Simulation summary

Mg2Zn3S5 (Imm2), (100) surface, 3.9 Å film by hybrid DFT (HSE06) → average nearest-neighbor distance 2.279 Å, film thickness t from the outermost nuclear positions 2.495 Å, minimum distance between any two atoms 2.252 Å
Cs3RbPb4Br12 (Im-3m) by SCAN (remark: doubtful: it includes the strain energy of another functional's geometry) → energy of mixing ΔE_mix (reference states: CsPbBr3 and RbPbBr3, both in space group Pm-3m) -0.101 meV/atom
La2Si2O7 (C2/m) by r²SCANh → theoretical bandgap 5.97 eV
La5YSb6 (C2/m), (010) surface, 20.4 Å film by DFT (r2SCAN) → electron work function 3.55 eV
Pd4NiIn5 (P4/mmm), (110) surface, 4.5 Å film by DFT (r2SCAN) → average nearest-neighbor distance 2.746 Å, film thickness t from the outermost nuclear positions 2.598 Å, minimum distance between any two atoms 2.682 Å
CaZnSbH (R3m) by optB88-vdW → theoretical widest gap in the density of states around E_F 0.297 eV, theoretical E_LUMO − E_HOMO 0.297 eV
CoNiSi (Pnma), (110) surface, 4.4 Å film by hybrid DFT (HSE06) (remark: doubtful: it includes the strain energy of another functional's geometry) → surface energy 1.44 J m-2
TiHf2NbO8 (Pmm2) by DFT-PBEsol → a 3.890 Å, b 3.992 Å, lattice parameter c 9.891 Å
TiTaO4 (P2/c), (001) surface, 7.5 Å film by v2-sregTM → electronic DOS in a window of about ±0.2 eV centered on the Fermi energy 0.347 states/eV per atom, spin polarisation of the electronic states near the Fermi level 92.19 %, largest local spin magnetic moment μ_spin 0.954 Bohr magnetons
CaCo2P2 (I4/mmm), (100) surface, 3.8 Å film by DFT-PBEsol → electronic DOS in a window of about ±0.2 eV centered on the Fermi energy 0.901 states/eV per atom, largest local spin magnetic moment μ_spin 0.000 Bohr magnetons
half-Heusler HfIrSb by r²SCAN+D3(BJ) → theoretical widest gap in the density of states around E_F 1.428 eV, theoretical E_LUMO − E_HOMO 1.428 eV
corundum-type In2S3, point defect Bi_S, 1 in 18 by DFT (LDA) → theoretical E_LUMO − E_HOMO 0.000 eV
CoPS (P21/c), (010) surface, 13.4 Å film by DFT (r2SCAN) → surface energy 1.55 J m-2
Ti5Ru3 (P4/mmm), (110) surface, 4.3 Å film by HISS → electron work function 4.23 eV
SrCuGaSi2 (I-4m2) by r²SCAN-L → electronic DOS in a window of about ±0.4 eV centered on the Fermi energy 0.202 states/eV per atom
AuGaS2 (R-3m), point defect As_S, 1 in 14 by AM05 (remark: doubtful: it includes the strain energy of another functional's geometry) → substitution energy 1.77 eV